{"compound": "Y2IrCu", "space_group": "#123", "method": "DFT (r2SCAN)", "imaginary dielectric function ε2 (interband only) at 0.5 eV": 44, "imaginary dielectric function ε2 (interband only) at 0.75 eV": 32, "imaginary dielectric function ε2 (interband only) at 1 eV": 30, "imaginary dielectric function ε2 (interband only) at 1.25 eV": 17, "imaginary dielectric function ε2 (interband only) at 1.5 eV": 11, "imaginary dielectric function ε2 (interband only) at 2 eV": 12}
{"compound": "La4MgZn5", "space_group": "P4/mmm", "method": "DFT (r2SCAN)", "imaginary dielectric function ε2 (interband only) at 0.5 eV": 92, "imaginary dielectric function ε2 (interband only) at 0.75 eV": 53, "imaginary dielectric function ε2 (interband only) at 1 eV": 45, "imaginary dielectric function ε2 (interband only) at 1.25 eV": 35, "imaginary dielectric function ε2 (interband only) at 1.5 eV": 32, "imaginary dielectric function ε2 (interband only) at 2 eV": 20}
{"compound": "Ba3Ca2Mg7", "space_group": "R-3m", "method": "DFT (r2SCAN)", "imaginary dielectric function ε2 (interband only) at 3 eV": 5.6, "imaginary dielectric function ε2 (interband only) at 5 eV": 1.8}
{"compound": "clathrate-II RbNa2Ge17", "method": "DFT (r2SCAN)", "imaginary dielectric function ε2 (interband only) at 3 eV": 16, "imaginary dielectric function ε2 (interband only) at 5 eV": 14}